Computed values

Compound	System	Functional	Remark	Shortest bond from adsorbate S to surface Zn [Å]	Largest change in S-C bond length on adsorption [Å]
EtSH adsorbed on fluorinated wurtzite ZnO(10-10), with 11.9 F per nm²	coverage 0.75 per nm², intact	r2SCAN+rVV10	the surface is metastable, as it has a lower form; a bond of the surface opens	2.33	0.019